First-principles data

optB88-vdW//rev-vdW-DF2 run on SiH3N(CH3)2 on Si-terminated Mo3Si(110) with 7.4 Br atoms per nm² preadsorbed, surface cell area 1.35 nm² (remark: a rough estimate, and no saddle; the path's top lies elsewhere) finished: adlayer penetration energy, referenced to the gas-phase molecule = 0.74 eV